Simulation summary

[r2SCAN+rVV10] RbMn2TaS4 in Cm: calculated direct gap E_g^dir = 0.66 eV
[HSEsol] TiCu₄S₄ in I4̄2m, No. 121: calculated direct gap E_g^dir = 2.42 eV, density = 4.51 g/cm^3, energy above the lowest-energy combination of other phases = 90 meV per atom
[HSE06] Be₂NbH₉ in P1, No. 1: calculated direct gap E_g^dir = 4.25 eV
[r2SCAN+rVV10] CdOHCl in P6₃mc, No. 186: calculated direct gap E_g^dir = 3.09 eV